Calculated properties

We ran harmonic transition-state theory on RPBE//rev-vdW-DF2 on the reaction AlI3* → AlI2* + I* on Al/Co-terminated CoAl(110) precovered with 3.3 CH2CHCH2 per nm² (0.91 nm² cell) (remark: the barrier may be too high, as the path starts above the reactants' lowest state; the saddle has no imaginary mode on a rigid slab; may be too fast, as any rise to the separated fragments isn't counted; the reactant is unbound in this method, so this means little) and found that its log₁₀ of the forward rate constant k$_f$ (s⁻¹) at 200 °C is -3.9, its log₁₀ of the forward rate constant k$_f$ (s⁻¹) at 300 °C is -1.1 and its log₁₀ of the forward rate constant k$_f$ (s⁻¹) at 400 °C is 0.8. When a freestanding Hf$_{0.5}$Zr$_{0.5}$O$_2$ membrane with ($\bar{1}$11) faces and 3 cation layers, derived from the monoclinic P21/c polymorph (ordering: alternating Hf/Zr planes, surface substitution: O → 2 F, substitutions per face per cell: 4, cell area: 44 Å²) is calculated with one-shot HSE06 on r2SCAN+rVV10 orbitals and geometries (remark: this method missed its lab check; the k-mesh can miss a band edge), the bulk-referenced IP of the surface with the higher vacuum energy is 10.32 eV and the ionization energy from the bulk VBM at the surface with the lower vacuum level is 10.28 eV. When Ca on Ga's site next to F on N's site in wurtzite GaN (space group P63mc) (in its lowest form at each charge) is calculated with DD-r2SCAN (remark: not checked against measurements), the lowest principal value of the elastic dipole tensor for q = -1, E$_F$ = E$_{VBM}$ (positive = expansive) is 11.3 eV, the intermediate principal value of the elastic dipole tensor (positive = expansive) for charge state -1, Fermi level at the VBM is 17.7 eV and the largest principal value of the elastic dipole tensor in charge state -1 with the Fermi level at the VBM (positive for lattice expansion) is 25.8 eV. When the gas-phase dissociation Fe(CO)3(N2) → Fe(CO)2(N2) + CO is calculated with CCSD(T)//ωB97X-D3(BJ) (remark: not checked against measurements; some of this molecule's thresholds have a large triples correction; spin-contaminated; a ground state's spin is unsure), the bond cleavage energy at 0 K is 1.52 eV.